According to r2SCAN + T-matrix, ruthenium on the silicon site (Ru(Si)) in 4H-silicon carbide in P6₃mc (4H polytype, hexagonal (h) Si site, neutral) (remark: not checked against measurements) has a lowest resonant phonon-scattering frequency (sharp or broad, from the scattering phase shifts) of 4.5 THz.